Simulation summary

Te4Sb3AsCl4 (Cm), biaxially strained by -1% in the (001) plane; DD-RSH-CAM; theoretical lowest direct band-gap energy E_dir: 1.259 eV